DFT results

Calculations on the second transition state of water attack on the GaP model cluster Ga(OH)2(H2O)-PH2 in aqueous solution (Ga–P cleavage pathway) (no further explicit waters, etchant at 1 mol/L, hydrolysis; at this point: Ga-P breaks) with B3LYP-D4/C-PCM yield a Ga–P(leaving group) distance of 3.103 Å and a magnitude of the imaginary vibrational frequency of 41 1/cm.